At the hybrid DFT (HSE06) level, CaLaAuSe3 in P21/m shows a calculated bandgap of 0.56 eV.
According to hybrid DFT (HSE06), tetragonal ZnPdBaSb$_{2}$ in P4/nmm has a calculated bandgap of 0.00 eV.
According to r2SCAN+rVV10, Y3AlSe2 in Immm has a calculated bandgap of 0.00 eV.
At the hybrid DFT (HSE06) level, tetragonal InPbAgF$_{6}$ in P4$_{2}$nm shows a calculated bandgap of 4.83 eV.
At the hybrid DFT (HSE06) level, orthorhombic Pd$_{6}$Sr$_{3}$As$_{4}$P$_{2}$ in Immm shows a calculated bandgap of 0.00 eV.
At the hybrid DFT (HSE06) level, K2SeF6 in P-3m1 shows a calculated bandgap of 5.26 eV.
At the GW (G₀W₀@r2SCAN) level, In2S3 in Cmc21 shows a calculated bandgap of 2.41 eV. Experimentally, In2S3 (β, I41/amd) has a band gap of 2.1 eV (indirect).
At the hybrid DFT (HSE06) level, monoclinic ZrCu$_{2}$Li$_{2}$S$_{4}$ in C2/m shows a calculated bandgap of 0.96 eV.
According to r2SCAN+U, trigonal VSrKF$_{6}$ in P$\bar{3}$1c has a calculated bandgap of 1.93 eV.
According to hybrid DFT (HSE06), BaPb2MnBr8 in P2/m has a calculated bandgap of 3.75 eV.
According to DFT (r2SCAN), hexagonal GaZr$_{2}$N in P6$_{3}$/mmc has a calculated bandgap of 0.00 eV.
At the hybrid DFT (HSE06) level, monoclinic KB$_{3}$SeO$_{7}$ in P2$_{1}$/c shows a calculated bandgap of 6.03 eV.
According to hybrid DFT (HSE06), monoclinic Pu$_{2}$BiNa$_{3}$S$_{6}$ in C2/m has a calculated bandgap of 2.83 eV.
At the GW (G₀W₀@r2SCAN) level, rhombohedral PtSr$_{4}$O$_{6}$ in R$\bar{3}$c shows a calculated bandgap of 4.46 eV.
According to hybrid DFT (HSE06), monoclinic WCa$_{2}$O$_{5}$ in C2 has a calculated bandgap of 5.05 eV.
At the hybrid DFT (HSE06) level, monoclinic Cu$_{3}$BaCs$_{2}$F$_{12}$ in C2/m shows a calculated bandgap of 0.00 eV.
At the hybrid DFT (HSE06) level, Li2NpN2 in P-3m1 shows a calculated bandgap of 2.19 eV.
At the hybrid DFT (HSE06) level, La3AsTe2 in P-3m1 shows a calculated bandgap of 0.00 eV.
According to hybrid DFT (HSE06), orthorhombic RaAsF in Cmcm has a calculated bandgap of 0.00 eV.
At the hybrid DFT (HSE06) level, C12H14MoO3Si in P-1 shows a calculated bandgap of 3.73 eV.
According to hybrid DFT (HSE06), rhombohedral NpHgTl$_{2}$Cl$_{6}$ in R3 has a calculated bandgap of 2.71 eV.
According to DFT (r2SCAN), monoclinic ordered Ta$_{0.5}$Nb$_{1.5}$Ru$_{3}$ in P2$_{1}$/m has a calculated bandgap of 0.00 eV.
At the hybrid DFT (HSE06) level, monoclinic PdBaBr$_{5}$ in C2/c shows a calculated bandgap of 0.00 eV.
At the DFT (r2SCAN) level, hexagonal Ga$_{2}$H$_{3}$P$_{3}$O$_{9}$ in P6$_{3}$/m shows a calculated bandgap of 6.35 eV.
According to GW (G₀W₀@r2SCAN), rhombohedral PtCoF$_{6}$ in R$\bar{3}$ has a calculated bandgap of 3.09 eV.
At the hybrid DFT (HSE06) level, Ba2In2Sb3 in C2/m shows a calculated bandgap of 0.00 eV.
At the r2SCAN+rVV10 level, triclinic C$_{6}$H$_{8}$CaN$_{2}$O$_{8}$S$_{2}$ in P$\bar{1}$ shows a calculated bandgap of 2.84 eV.
According to r2SCAN+rVV10, monoclinic GaLiRbI$_{3}$ in P2$_{1}$/m has a calculated bandgap of 3.17 eV.
According to hybrid DFT (HSE06), monoclinic Sc$_{6}$CSe$_{5}$ in C2/m has a calculated bandgap of 0.00 eV.
According to hybrid DFT (HSE06), Li12Mn2O9 in P1 has a calculated bandgap of 2.57 eV.
At the hybrid DFT (HSE06) level, monoclinic AuK$_{2}$TeO$_{6}$ in C2/m shows a calculated bandgap of 0.00 eV.
According to hybrid DFT (HSE06), Ba2CeUO6 in I4/m has a calculated bandgap of 2.69 eV.